Computed values

According to HSE, LaAu2Ag2 (I4/mmm) (remark: doubtful: it includes the strain energy of another functional's geometry) has an enthalpy of formation of -0.45 eV atom⁻¹.
At the r²SCAN level, Ta4Mo3 (C2/m) shows an enthalpy of formation of -0.17 eV atom⁻¹.
At the SevenNet-0 (machine-learned potential) level, CuAg3Nb4O12 (P1) shows an enthalpy of formation of -1.79 eV atom⁻¹.
At the HSE level, AgZnPS2O2 (C2) shows an enthalpy of formation of -1.12 eV atom⁻¹.
At the MACE-MPA-0 (machine-learned potential) level, Lu2Cu2In (P4/mbm) shows an enthalpy of formation of -0.41 eV atom⁻¹.
At the HSE level, ScV2 (I4/mmm) (remark: doubtful: it includes the strain energy of another functional's geometry) shows an enthalpy of formation of 0.05 eV atom⁻¹.
At the r²SCAN level, TaNi4Al5 (P4/mmm) shows an enthalpy of formation of -0.61 eV atom⁻¹.
At the r²SCAN level, Os2Sb2TeS (P-1) shows an enthalpy of formation of -0.19 eV atom⁻¹.
At the r²SCAN+SOC level, Ag7AuCuSn2 (Cm) (remark: doubtful: it includes the strain energy of another functional's geometry) shows an enthalpy of formation of 0.03 eV atom⁻¹.
At the LDA level, a 2D form of CdI2-type HfS2 (number of layers: 1) (remark: doubtful: it includes the strain energy of another functional's geometry) shows an enthalpy of formation of -1.65 eV atom⁻¹.
At the r²SCAN level, Ta4CoSi (P4/mcc) shows an enthalpy of formation of -0.41 eV atom⁻¹.
At the r²SCAN+SOC level, ordered Ta0.5Nb1.5C (Pmn21) (remark: doubtful: it includes the strain energy of another functional's geometry) shows an enthalpy of formation of -0.66 eV atom⁻¹.
According to HSE, Li2YO6I (R-3) has an enthalpy of formation of -1.80 eV atom⁻¹.
At the GAM level, MnCo2Pd3Ni9 (Cm) (remark: doubtful: it includes the strain energy of another functional's geometry) shows an enthalpy of formation of 0.08 eV atom⁻¹.
According to optB86b-vdW, Mn4Pt2CuAg (C222) (remark: not the ground state; doubtful: it includes the strain energy of another functional's geometry) has an enthalpy of formation of 0.05 eV atom⁻¹.
At the r²SCAN level, MgCu2SnSe4 (P-42m) shows an enthalpy of formation of -0.61 eV atom⁻¹.